trigonal Sr3Cr2MoO9 (space group P-3m1, no. 164), (10-11) surface plane, top layer CrO2, then SrO and MoO2, from the bulk band edges by hybrid DFT (HSE06) => VBM depth below vacuum 5.62 eV
monoclinic GdY15O24 (space group C2, no. 5), (110) surface plane, top layer YO3, then 2 Y, from the bulk band edges by hybrid DFT (HSE06) => VBM depth below vacuum 5.80 eV
monoclinic Y(NO3)3 (space group P21/c, no. 14), (100) surface plane, top layer O, then O and N, from the bulk band edges by hybrid DFT (HSE06) => VBM depth below vacuum 9.59 eV
tetragonal Rb2SnTe5 (space group I4/mcm, no. 140), (110) surface plane, top layer half a plane of Rb, then Te, from the bulk band edges by r2SCAN+rVV10 => VBM depth below vacuum 3.01 eV
tetragonal Ti2Pt2GaSb (space group I-42d, no. 122), (112) surface plane, top layer GaSb, then 2 Pt, from the bulk band edges by hybrid DFT (HSE06) => VBM depth below vacuum 5.22 eV
KNaMoO2F4 (space group P4/nmm), (111) surface, ending in O over MoF3, from the bulk band edges by hybrid DFT (HSE06) => VBM depth below vacuum 8.14 eV
monoclinic ScVO2(SeO3)2 (space group P21/c, no. 14), (011) surface plane, top layer half a plane of O, then Se, O, O, half a plane of O and ScO, from the bulk band edges by hybrid DFT (HSE06) => VBM depth below vacuum 8.06 eV
AlPO4·2H2O (space group P21/c), (001) surface, ending in half a plane of H over O, H, O, O, PH, AlO, O, H, O and OH, from the bulk band edges by DFT (r2SCAN) => VBM depth below vacuum 8.18 eV
cubic Ag2O (space group Pn-3m), (221) surface, ending in half a plane of Ag over O, from the bulk band edges by DFT (r2SCAN) => VBM depth below vacuum 5.18 eV
tetragonal RbAuO (space group I4/mmm, no. 139), (101) surface plane, top layer half a plane of Rb, then O, from the bulk band edges by DFT (r2SCAN) => VBM depth below vacuum 2.73 eV
orthorhombic LaY2TaO7 (space group Cmcm, no. 63), (001) surface plane, top layer 2 O, then LaTa, from the bulk band edges by DFT (r2SCAN) => VBM depth below vacuum 5.78 eV
triclinic Lu2Cu(SO4)2(TeO3)2 (space group P-1, no. 2), (010) surface plane, top layer O, then 2 O, from the bulk band edges by hybrid DFT (HSE06) => VBM depth below vacuum 8.01 eV